Calculated properties

| Crystal | Symmetry | Method | Result | measured |
|---|---|---|---|---|
| Se$_{3}$Zr | P2$_{1}$/m, #11 | DFT-HSE06 | computed band gap 1.04 eV | optical gap 1.2 eV (Se3Zr type, optical absorption) |
| O$_{3}$SrZr | Pnma, #62 | DFT-HSE06 | formation energy -3.42 eV/atom | formation enthalpy -1767.3 kJ/mol (298 K) |